LiMgLaPd2 (I-4m2), +0.8% [100] uniaxial strain by r²SCAN -> volume 20.5 Å³/atom
zinc-blende beryllium monoxide, biaxially strained by +3% in the (001) plane by PET-OMat-S (machine-learned potential) -> mean lattice thermal conductivity at 300 K 277.6 W/(m K), lattice thermal conductivity across the c axis at 300 K 282.0 W/(m K), lattice thermal conductivity along the c axis at 300 K 268.9 W/(m K), mean lattice thermal conductivity at 300 K with a single isotope of each element 283.7 W/(m K); vs measured: unstrained BeO (P63mc): thermal conductivity = 270 W/(m K) (ceramic, 323 K, 99.5% BeO), thermal conductivity = 250 W/(m K) (substrate); unstrained BeO (bromellite, P63mc): thermal conductivity = 370 W/(m K) (in the basal plane)